a parallel bilayer of WSe2 midway between AbA BcB and AbA CaC stacking, under a vertical pressure of 1 GPa, sites lettered from the bottom, anions in capitals
functional: rev-vdW-DF2
remark: not checked against measurements; sensitive to the choice of valence shells
relative enthalpy ΔH with respect to AbA BcB stacking: 23.07 meV per unit cell
interlayer spacing d (between the facing atomic planes): 3.175 angstrom